Simulation summary

Task: estimate the r2SCAN+rVV10 result for a TbZn(110)/La2Hf2O7(110) stack.
Answer: shortest distance across 2.13 Å and interface dipole 1.30 eV

Task: estimate the r2SCAN+rVV10 result for a TaS2(0001)/TaAs(001) stack.
Answer: shortest distance across 2.40 Å and contact potential 1.66 eV

Q: What does r2SCAN+rVV10 give for a MoSi2(001)/ScNiBi(100) stack?
A: The shortest distance across is 2.15 Å and the interface dipole is 0.93 eV.

Task: estimate the r2SCAN+rVV10 result for a PtAl(111)/Tl2BeF4(100) stack.
Answer: shortest distance across 1.76 Å and interface dipole 0.85 eV